compound  symmetry  method  remark  result
PdNiGeSi  Pmn21  r²SCAN  -  electron-phonon coupling constant λ 0.299; electrons' mean free path at 300 K 10.17 nm
Ti3VC2Si2  P3m1  r²SCAN  doubtful  electron-phonon coupling constant λ 0.553